Calculated properties

With r2SCAN molecular dynamics, we obtain for the recoil ejection of RuH from the surface of Ru(0001), with a full layer of H in fcc hollows (RuH with its shared ligands kicked outward normal to the surface, its Ru bonded to 9 surface Ru and 2 surface H atoms, its H atoms making 2 bonds to surface Ru, Ru 1.04 Å under the uppermost atom, 1.01 nm², 0 K, one run at 8.631 eV recoil, fragment being the kicked atoms carrying any ligands that held on, minus any that split away) a normal kinetic energy of the departing fragment at 13.99 fs of 7.43 eV, a normal kinetic energy of the departing fragment at 27.19 fs of 6.27 eV, a normal kinetic energy of the departing fragment at 42.59 fs of 5.17 eV, a normal kinetic energy of the departing fragment at 59.77 fs of 4.02 eV, a normal kinetic energy of the departing fragment at 79.57 fs of 2.57 eV and a normal kinetic energy of the departing fragment at 105.97 fs of 1.43 eV.
Calculations on the recoil ejection of HfF from the surface of hydroxylated monoclinic HfO2(001), with 7.6 bridging OH per nm², then modified (OH replaced by F: 0.9 per nm²) (one trajectory at a recoil energy of 17.99 eV, collective outward-normal kick to HfF including bridging ligands, 5 Hf-O and 1 F-Hf surface bonds, Hf 1.75 Å below the highest atom, 1.06 nm² cell, 0 K, departing species defined as the kicked atoms and any ligands hanging on them, excluding any that split off) with r2SCAN molecular dynamics (remark: may be off, as the trajectory didn't conserve energy well) yield a normal kinetic energy of the departing fragment at 13.3 fs of 15.43 eV, a normal kinetic energy of the departing fragment at 26.8 fs of 12.41 eV, a normal kinetic energy of the departing fragment at 41.8 fs of 9.86 eV, a normal kinetic energy of the departing fragment at 58.3 fs of 7.63 eV, a normal kinetic energy of the departing fragment at 79.3 fs of 4.84 eV and a normal kinetic energy of the departing fragment at 104.8 fs of 3.19 eV.
Calculations on the recoil ejection of WO from the surface of W(110) surface with θ_O = 0.5 ML in threefold hollow sites and (2×1) order (whole WO group kicked away from the surface along its normal, ligands shared with neighbours included, 10 W-W and 2 O-W surface bonds, W 1.20 Å below the topmost atom, 1.13 nm² slab cell at 0 K, single trajectory, 10.74 eV recoil, fragment = kicked atoms and clinging ligands, less whatever has broken away) with r2SCAN molecular dynamics yield a normal kinetic energy of the departing fragment at 16.56 fs of 9.03 eV, a normal kinetic energy of the departing fragment at 34.41 fs of 6.76 eV, a normal kinetic energy of the departing fragment at 58.41 fs of 4.31 eV, a normal kinetic energy of the departing fragment at 82.41 fs of 3.46 eV, a normal kinetic energy of the departing fragment at 112.41 fs of 2.28 eV and a normal kinetic energy of the departing fragment at 151.41 fs of 1.43 eV.